Within RPBE + harmonic transition-state theory on rescaled rev-vdW-DF2 geometries and vibrations, H out-diffusion at the Al/Ru-terminated RuAl(110) surface (10.5 H nm⁻² adsorbed layer with 8 atoms per cell, most weakly bound atom from its lowest-energy site at depth 2.15 to 4.3 Å to its lowest-energy site at depth 0 to 2.15 Å, other atoms of the layer left on the surface, tunneling excluded) (remark: not checked against measurements) is found to have a log10 of the rate constant in s⁻¹ (200 °C) of 11.5, a log10 of the rate constant in s⁻¹ (300 °C) of 11.8 and a log10 of the rate constant in s⁻¹ (400 °C) of 12.0.

Within rev-vdW-DF2, the band of the N-C stretch of CH2 bonded to C and N (mixed with the rock of CH3 bonded to C; C-C stretch of CH3 bonded to C; one mode per cell) at the reacting site after the step N-Hf(NH2)(NEtMe)2* + NH3 → N-Hf(NH2)2(NEtMe)* + HNEtMe (earlier: Hf(NEtMe)4 binds at N-H and loses NEtMe as HNEtMe, then NH3 replaces the grafted group's NEtMe with NH2, releasing HNEtMe) on β-Si3N4(0001) with 6.0 NH2/nm² and 6.0 NH/nm² (in-plane cell area of 1.5 nm²) (remark: such values missed their lab check in r2SCAN+rVV10; the product may have lower forms) is found to have a harmonic wavenumber of 875 cm-1.

water attack on cluster-modeled SiO2 (Si(OH)2F-OSi(OH)3) with Si-O bond rupture in aqueous solution (associative reaction in pure water with 4 more waters included explicitly) was studied in PBE0-D3(BJ)/SMD//B3LYP-D4 (remark: this method missed its lab check), where its Gibbs energy of the third intermediate relative to the separated reactants (adduct, 25 °C) equals 46.1 kJ/mol, its Gibbs energy of the fourth transition state relative to the separated reactants (Si-O breaks, 25 °C) equals 51.4 kJ/mol and its Gibbs energy of the product complex relative to the separated reactants (25 °C) equals 14.4 kJ/mol.

the reaction O2* → 2 O* on Si-terminated HfSi(210) (axes b < c < a) was studied in r2SCAN+rVV10//rev-vdW-DF2 (remark: not checked against measurements), where its reaction energy (each species adsorbed separately) equals -5.85 eV.

The reaction O-TiCl3* + H2O → O-TiCl2(OH)* + HCl (co-reactant's ligand exchange; following O-H* + TiCl4 → O-TiCl3* + HCl; the grafted Ti is bonded to two O and one OH of the surface) on amorphous Ta2O5 with 4.7 OH per nm² (1.27 nm² cell) was studied in RPBE//r2SCAN+rVV10 (remark: not checked against measurements; one patch of a glass that a learned potential made), where its adsorption energy before reaction (negative if bound) equals -0.37 eV, its reaction energy (from the separated reactants to the separated products) equals 0.15 eV, its reaction energy (from the separated reactants to the separated products, at the best site found) equals 0.05 eV, its reaction energy (from the separated reactants to the adsorbed products, before desorption) equals 0.00 eV and its desorption energy of the gaseous product equals 0.16 eV.

Within DD-PBE0 on HSE06 geometries, a Co_Al center in AlN (charge +1, spin 5/2, about C3v symmetry, nucleus: Al with 4 N at 1.89 Å, 4.99 Å from the atom with the most spin) is found to have a quadrupole coupling eQVzz/h of ²⁷Al of 0.83 MHz and a net spin on the atom (in its Voronoi cell) of 0.000 electrons.

Within PBEsol on r2SCAN geometries, an extra Ge atom in phosphosilicate glass with one P to eight Si (in charge state 0, mean value across supercells) (remark: not checked against measurements; the glass is a bond-switching model; a lower path may be missing) is found to have a barrier to migrate 10 Å from its lowest site of 2.26 eV.

An O atom (neighbours Zn at 1.90 Å (which has 4 O), Ga at 1.92 Å (4 O), Zn at 2.02 Å (4 O), Zn at 2.04 Å (4 O)) in low-density amorphous structure of InGaZnO4 at 5.24 grams per cubic centimetre (undefected host, quenched structure no. 7, broadening width 1 eV, energies corrected to reproduce the experimental peak in ZnO) was studied in r2SCAN with a full core hole (remark: not checked against measurements; a learned potential made the glass), where its peak cross-section of the O K-edge absorption (the only peak) equals 1.22 Mb.

substitutional H (Ru site, 2.2 Å deep) in Ru/Si-terminated RuSi(110) (CsCl prototype) (side-of-vacancy site for H, vacancy formation energy included) was studied in rev-vdW-DF2 (remark: this method missed its lab check on pure metals), where its substitution energy (H taken from gaseous ½ H2, Ru returned to solid Ru) equals 2.46 eV and its segregation energy (from the like site 4.2 Å deep, negative if this site is favored) equals -0.29 eV.

Within r2SCAN ΔSCF on r2SCAN+rVV10 geometries, an Al atom (bonded to 3 H and N, and to O of the surface) of intact adsorbed AlH3(NMe3) on hydroxylated α-Al2O3 (0001) facet with bridge-bonded OH at a surface concentration of 15.3/nm² (adsorbate coverage of 0.73 per nm²) (remark: not checked against measurements) is found to have a core-level Al 2p3/2 binding-energy shift (relative to Al bonded to 3 H and N in gaseous AlH3(NMe3)) of -1.08 eV, an initial-state part of the Al 2p3/2 shift (relative to Al bonded to 3 H and N in gaseous AlH3(NMe3)) of 0.07 eV and a final-state (screening) part of the Al 2p3/2 shift (relative to Al bonded to 3 H and N in gaseous AlH3(NMe3)) of -1.15 eV.

Within harmonic transition-state theory on r2SCAN+rVV10//rev-vdW-DF2, fluorine transfer to the surface (MoF6* → MoF5* + F*) on Si-terminated Mo3Si(110) with an initial Si adatom density of 8.9 nm⁻² (in-plane cell area 1.35 nm²) (remark: the same calculation in rev-vdW-DF2 missed its lab check on clean surfaces' barriers; may be too fast, as any rise to the separated fragments isn't counted; further bonds break past the saddle) is found to have a log10 of the forward rate constant in s⁻¹ (200 °C) of 8.1, a log10 of the forward rate constant in s⁻¹ (300 °C) of 8.8, a log10 of the forward rate constant in s⁻¹ (400 °C) of 9.3 and a log10 of the reaction probability per collision from the gas (300 °C) of 0.0.

Within DFT-r2SCAN, a free-standing 0.44 nm thick (110) film of Ru2Al3 (space group I4/mmm) (2 atomic layers) (remark: this method missed its lab check on elements' work functions; magnetic here, unlike the bulk, perhaps spuriously) is found to have a work function of 4.67 eV.